Simulation summary

According to r2SCAN meta-GGA, an interstitial nitrogen atom (N_i) in tetragonal Nb3Si has a binding energy of a single interstitial N atom of 1.33 eV, a ΔV on adding one N atom of 4.6 Å3 and a total magnetic moment of the cell with one extra N atom relative to the pristine cell of 0.00 μB.
At the vdW-DF-cx level, Hf8NbTe7Se32 (C2/m) (remark: the magnetic order is undecided) shows a maximum on-site magnetic moment of 0.46 μB and a magnetisation μ0M of 0.01 T.